- wurtzite ZnO (P63mc), Mg substituting for Zn, 5.56% Mg: HSEsol theoretical largest spacing between adjacent energy levels near the Fermi level 2.439 eV, theoretical electronic gap between occupied and empty levels 2.439 eV [experiment: undoped ZnO (P63mc): band gap = 3.34 eV]
- SnSiGe2 (P1), neutral Ge-on-Si antisite (site 3 of 3), 24-atom cell: PBE0 theoretical largest spacing between adjacent energy levels near the Fermi level 0.948 eV, theoretical electronic gap between occupied and empty levels 0.948 eV